DFT results

DFT (PBEsol) predicts that the indium gallium aluminum arsenide In2Ga3AlAs6 (#1) has a relative energy E_rel (reference: C222 ordering) of -1.303 meV per atom.

HSE06 hybrid DFT predicts that ordered CaAl1.5Ga2.5 (#38) (remark: doubtful: it includes the strain energy of another functional's geometry) has a relative energy E_rel (reference: C222 ordering) of 58.11 meV per atom.